First-principles data

MACE-MPA-0+D3(BJ) (machine-learned potential) predicts that the neutral Li_i defect in TiSn3S6Se2 (P3m1) (36-atom supercell, referenced to the pure elements) has a defect formation enthalpy ΔH_f of -2.15 eV.

PBEsol predicts that a neutral Co-on-Nb antisite in NbCoAs (Pnma) (24-atom cell, from the pure elements) has a defect formation enthalpy ΔH_f of 1.69 eV.

HSE06 gives a neutral Hf vacancy (site 2 of 2) in Hf3Ti2C5 (Immm) (30-atom cell, from the pure elements) (remark: doubtful: it includes the strain energy of another functional's geometry) a defect formation enthalpy ΔH_f of 10.81 eV.

r2SCAN gives a neutral Al vacancy in Pt8PdAl2 (P-1) (33-atom cell, from the pure elements) a defect formation enthalpy ΔH_f of 3.36 eV.

r2SCAN+rVV10 gives a neutral O vacancy (site 1 of 3) in NiSiO3 (C2/c) (40-atom cell, from the pure elements) (remark: doubtful: it includes the strain energy of another functional's geometry) a defect formation enthalpy ΔH_f of 5.58 eV.

PET-OMAD-S+D3(BJ) (machine-learned potential) predicts that the neutral Zr_Hf defect in HfZr2S6 (P-3m1) (36-atom supercell, referenced to the pure elements) has a defect formation enthalpy ΔH_f of -0.13 eV.

LDA predicts that a neutral P-on-Al antisite (site 2 of 2) in In2AlP3 (Pm) (24-atom cell, from the pure elements) (remark: doubtful: it includes the strain energy of another functional's geometry) has a defect formation enthalpy ΔH_f of 2.81 eV.

PET-MAD-S 1.6 (machine-learned potential) predicts that the neutral V_Te defect (next to 2 Hf and 1 Ti) in a sheet of Hf2ZrTiTe8 (36-atom supercell, referenced to the pure elements) has a defect formation enthalpy ΔH_f of 1.86 eV.

PET-OMat-S (machine-learned potential) predicts that the neutral Si_Te defect (site 2 of 2) in Y6SiTe3S2 (C2/m) (36-atom supercell, referenced to the pure elements) has a defect formation enthalpy ΔH_f of 1.32 eV.

PET-OMat-S (machine-learned potential) predicts that the neutral V_Cr defect (site 3 of 3) in Ti3Cr3CN5 (P3m1) (48-atom supercell, referenced to the pure elements) (remark: not the ground state) has a defect formation enthalpy ΔH_f of 1.23 eV.

r2SCAN predicts that the neutral V_N defect (site 1 of 4) in Zr3Nb2CN4 (Cm) (30-atom supercell, referenced to the pure elements) has a defect formation enthalpy ΔH_f of 2.48 eV.

PET-OMat-S (machine-learned potential) gives a neutral Se vacancy (site 3 of 4) in SnGeSi2Se8 (C2) (48-atom cell, from the pure elements) a defect formation enthalpy ΔH_f of 1.38 eV.

r2SCAN predicts that the neutral V_Nb defect (next to 2 Ge and 12 Nb) in Nb8Ge (Fmmm) (supercell size: 36 atoms, chemical potential limit: Ge-rich) has a defect formation enthalpy ΔH_f of 2.15 eV.

SevenNet-l3i5+D3(BJ) (machine-learned potential) predicts that the neutral O_i defect in LiCa2TcH6 (Fm-3m) (40-atom supercell, referenced to the pure elements) has a defect formation enthalpy ΔH_f of -3.37 eV.

r2SCAN gives a neutral Co vacancy in CaCoNiGe2 (I-4m2) (25-atom cell, from the pure elements) a defect formation enthalpy ΔH_f of 0.64 eV.

HSE06 gives a neutral O vacancy (4-fold site) in Sr2MgRhO6 (I4/m) (30-atom cell, from the pure elements) (remark: not the ground state; doubtful: it includes the strain energy of another functional's geometry) a defect formation enthalpy ΔH_f of 0.69 eV.